Calculated properties

We ran optB86b-vdW on a 3-layer stack of α-In2Se3 (fourfold side down) in AbBcA CbBaC AbBcA stacking (site order: bottom to top, uppercase = anion) (remark: not checked against measurements; rough, as the gap is nearly or fully closed) and found that its average electrostatic potential at the atoms of layer 2 relative to those of layer 1 (layers numbered from the bottom) is -662.7 mV and its average electrostatic potential at the atoms of layer 3 relative to those of layer 2 (layers numbered from the bottom) is -622.1 mV.
When an arsenic-on-oxygen substitution in zircon-type ZrSiO₄ is calculated with hybrid DFT (HSE06), the closest arsenic–oxygen distance, charge state +5 is 1.79 Å, the off-centre displacement of the As atom at charge +5 is 1.43 Å, the closest arsenic–oxygen distance, charge state +3 is 1.83 Å, the off-centre displacement of the As atom at charge +3 is 1.18 Å, the closest arsenic–oxygen distance, charge state +1 is 1.91 Å and the off-centre displacement of the As atom at charge +1 is 0.83 Å.
When a surface N atom (bonded to H and Si, and to Sn of the adsorbate; accepting an H bond from N, donating an H bond to N; level with the adsorbate-free surface's top heavy atom) beside the adsorbed product of the step N-H* + Sn(NMe2)4 → N-Sn(NMe2)3* + HNMe2 on β-Si₃N₄(0001) surface with 6.0 NH₂ and 6.0 NH groups per nm² (θ = 0.67 nm⁻²) is calculated with r²SCAN on r²SCAN+rVV10 geometries (remark: the product may have lower forms), the ground-state QTAIM charge of N is -1.75 e and the Bader charge on core-ionised N, counting the hole's positive charge is -1.46 e.
When tetragonal (P42/nmc) HfO₂ co-doped with Al on 12.5% and Ge on 6.25% of the cation sites, with compensating vacancies on 3.12% of the O sites (zero pressure, one Hf₂₆Al₄Ge₂O₆₂ SQS) is calculated with hybrid DFT (HSE06) (remark: not checked against measurements; the tetragonal cell is distorted, and is tetragonal only on average), the mean high-frequency relative permittivity is 4.18.
When a free-standing 0.66 nm thick (0001) film of NbSi2 (P6222) (3 atomic layers, 300 K, current along [10-10]) is calculated with PBEsol + non-self-consistent spin-orbit coupling on rescaled r²SCAN geometries (remark: not checked against measurements), the Sharvin conductance per unit width is 5.00 G₀/nm, the area-specific ballistic conductance G_bal/A is 0.590 ×10¹⁵ S/m², the ballistic conductance per unit area relative to bulk is 1.69 and the ratio of electrical conductivity to that of the bulk for a common constant relaxation time is 1.44.
We ran RPBE-D3//r²SCAN+rVV10 on Hf(NEtMe)4 adsorbed on α-cristobalite SiO2(101) with 2.4 OSiMe3 and 2.4 OH per nm² (coverage 0.61 per nm², intact) (remark: not checked against measurements; one of several forms of this termination) and found that its binding energy to the surface (negative if bound) is -0.71 eV.
When the reaction Cl* + B2H6 → H* + B2H5Cl on Si(100) (2×1) reconstructed surface with every dimer atom capped by one Cl (1.18 nm² supercell, gas pressure 10 Pa) is calculated with transition-state theory on ωB97M-V//r²SCAN+rVV10 (remark: r2SCAN+rVV10 missed its lab check on sticking probabilities), the log10 of net reaction events per site per second at 150 °C, disregarding competing reactions is -20.8, the log10 of net reaction events per site per second at 250 °C, disregarding competing reactions is -16.6, the log10 of net reaction events per site per second at 350 °C, disregarding competing reactions is -13.7 and the log10 of net reaction events per site per second at 450 °C, disregarding competing reactions is -11.6.
When a nitrogen-on-oxygen substitution next to a nitrogen-on-oxygen substitution in anatase TiO₂ (lowest-energy structure taken separately for each charge) is calculated with hybrid DFT (HSE06) (remark: its two charges lie on unlike sites or axes; not checked against measurements), the CTL (+4/+2) referenced to the valence band edge, cell volume changed hydrostatically by -1.5% is 2.439 eV, the defect level E(+4/+2) − E_v, (001) biaxial strain of -2% is 2.419 eV and the defect level E(+4/+2) − E_v in the most stable orientation, uniaxially stressed along [100] to -1% strain is 2.443 eV.
We ran detailed balance with unit sticking on RPBE//rev-vdW-DF2 on F* on Cu(111) (remark: the same calculation in rev-vdW-DF2 missed its lab check on binding energies) and found that its log10(k_des/s⁻¹) at 200 °C is -22.4, its log10(k_des/s⁻¹) at 300 °C is -16.0 and its log10(k_des/s⁻¹) at 400 °C is -11.5.
We ran RPBE on bcc Mo asymmetric Σ75 (3 4̄ 0)/(2 1̄1 10) GB, 52.2° misorientation, with interstitial N (site ranked 1 of 147 by stability with a machine-learned interatomic potential (1 = most stable), 0.67 solute atoms/nm²) (remark: not checked against measurements) and found that its segregation energy relative to the most stable bulk Mo site (negative = bound) is -1.94 eV.
We ran DFT (r2SCAN) on Sc-substituted GaN in the layered hexagonal phase, kept flat, with Sc at 41.7% cation-site occupancy (Ga₂₈Sc₂₀N₄₈ SQS supercell, one configuration, coherent with wurtzite (0001) at -1% biaxial strain) (remark: not checked against measurements) and found that its unit-cell dimension a is 3.304 Å and its lattice constant c is 4.900 Å.
When an O vacancy with added H near the HfO₂/Si(001) interface (0.3 Å into the amorphous HfO2 from interface 1, the upper (001) face of Si against HfO2) is calculated with DFT (r2SCAN) (remark: one site in one model; a lower structure may be missing; the passivant doesn't stay bonded at the defect; the defect moves or rebonds away from this site; not checked against measurements), the hydrogen binding energy (positive when bound, relative to the free atom) for a charge-conserving reaction at q = +2 is 3.93 eV.
We ran ωB97M-V//PBE0-D3(BJ) on the gas-phase reaction Rh(Me-amd)(C2H4)2 + NH3 → Rh(NH2)(C2H4)2 + HMe-amd (Me-amd: N,N'-dimethylacetamidinato) (remark: not checked against measurements; the saddle lies below the separated products; the barrier from the reactants' complex may be much higher) and found that its Δ‡H (one step, 298 K, from separated reactants) is 1.5 kJ/mol, its apparent Gibbs free energy barrier of the single step at 298 K and 1 bar, relative to infinitely separated reactants is 56 kJ/mol, its apparent Gibbs free energy barrier of the single step at 500 K and 1 bar, relative to infinitely separated reactants is 92 kJ/mol and its apparent Gibbs free energy barrier of the single step at 700 K and 1 bar, relative to infinitely separated reactants is 127 kJ/mol.
When vacancy-assisted palladium migration in TiSi₂ (Fddd, no. 70) (substitutional on the Si site, paired with V_Si, lattice parameters a < b < c) is calculated with PBEsol on r²SCAN geometries (remark: not checked against measurements), the E_b(solute–vacancy), with E_b > 0 for attraction is 0.76 eV.
When CH3C(CH)OH adsorbed on Al-terminated RuAl(100) is calculated with rev-vdW-DF2 (remark: some starts fell apart, so it may be short-lived), the d_min(C–Al), adsorbate C to surface Al is 2.01 Å, the d_min(O–Al), adsorbate O to surface Al is 2.00 Å, the longest C-H bond length in the adsorbate is 1.11 Å, the largest C-C bond length inside the adsorbate is 1.49 Å, the d(C–O) in the adsorbate is 1.45 Å and the d(O–H) in the adsorbate is 0.98 Å.
When the A step, running along a close-packed direction and exposing a square microfacet, on N-terminated (111) terraces of TiN (Fm3̄m, no. 225) (stepped (112) surface, terraces 6.9 Å across, non-reconstructed one-layer step, edge termination of second-lowest PBEsol formation energy with chemical potentials halfway between their limits, most undercoordinated atom Ti (3 neighbors), depleted in N by 1.3 atoms per repeat length relative to bulk and terraces) is calculated with LDA on rescaled PBEsol geometries (remark: such dipoles came out smaller than the few measured ones), the step dipole moment per repeat unit (positive when it reduces the work function) is 1.821 D.
We ran r²SCAN+rVV10 on a free-standing (111) film of 5 cation layers cut from polar orthorhombic (Pca21) HfO2 (polar axis c, with 2 × (O replaced by 2 F) on each face per 45 Å² cell) (remark: not checked against measurements; it may have no barrier to the lower form; only metastable) and found that its average bond distance in metal layer 1 counting from the positively polarised surface is 2.088 Å, its average bond distance in metal layer 2 counting from the positively polarised surface is 2.119 Å, its average bond distance in metal layer 3 counting from the positively polarised surface is 2.121 Å, its average bond distance in metal layer 4 counting from the positively polarised surface is 2.120 Å and its average bond distance in metal layer 5 counting from the positively polarised surface is 2.087 Å.
When the polar o-phase of Hf₀.₅Zr₀.₅O₂ (Pca2₁) (film orientation (101), biaxial strain 0%, alloy model: one Hf₁₆Zr₁₆O₆₄ SQS, domain state: single, tensor axes: 1 = long axis, 3 = P direction from the fluorite reference) is calculated with DFT-PBEsol (remark: not checked against measurements), the piezoelectric coefficient e33 is -1.44 C m⁻², the piezoelectric coefficient e31 is -1.53 C m⁻², the piezoelectric coefficient e32 is -1.58 C m⁻², the piezoelectric coefficient e15 is -0.24 C m⁻² and the piezoelectric coefficient e24 is 0.73 C m⁻².
We ran DFT-PBEsol on wurtzite AlN carrying Ti on the cation sublattice at 8.33% site occupancy and C on the anion sublattice at 8.33% site occupancy (0 GPa, Al₄₄Ti₄C₄N₄₄ quasirandom supercell, single configuration, one polar domain) (remark: not checked against measurements) and found that its piezoelectric coefficient e33 is 1.88 C m⁻², its piezoelectric coefficient e31 is -0.66 C m⁻², its piezoelectric coefficient e15 is -0.28 C m⁻² and its effective piezoelectric stress coefficient e31,f of a clamped film is -1.39 C m⁻².
When Zn-Ti codoped zincblende GaN with 16.7% and 16.7% of the cations replaced, respectively (zero pressure, one Ga₃₂Zn₈Ti₈N₄₈ SQS) is calculated with r²SCAN+rVV10, the volume per cation is 23.08 Å³.
We ran HSE06 on r²SCAN geometries on an In atom (bonded to 5 O at 2.06 to 2.26 Å) in reduced-density amorphous InGaZnO₄ (ρ = 5.24 g cm⁻³) (quenched sample no. 1, free of defects) (remark: such values missed their lab check, which had only other elements; a learned potential made the glass) and found that its ¹¹⁵In NQCC (C_Q) is 273 MHz.
When an isolated neutral Ge–W atom pair (lowest electronic state found, head-on collision, vs. center-of-mass energy) is calculated with scalar-relativistic MP2 (remark: not checked against measurements; lacks spin-orbit coupling, which matters here; less sure, as one determinant describes the pair poorly), the classical turning point at 30 eV is 1.383 Å.
We ran hybrid DFT (HSE06) on Na on Si's site in 3C-SiC (F-43m) (neutral, 3 unpaired electrons) (remark: from a small supercell, whose images affect the defect strongly) and found that its distance between Na and its 4 nearest C neighbours is 2.19 Å and its k_stretch(Na–C) for the 4 nearest C atoms is 5.6 eV/Å².
When Ru at an Zr site in a-Zr₄₁Si₁₁N₄₈ (unweighted average over sites) is calculated with DFT (r2SCAN) (remark: not checked against measurements; a learned potential made the glass; some hops don't start from their lowest state; some hops end in hardly any well; some hops differ from the host atom's; sites were chosen for an easy hop of the host's atom), the relative activation energy for vacancy hopping vs Zr (barrier difference less binding) is -0.51 eV.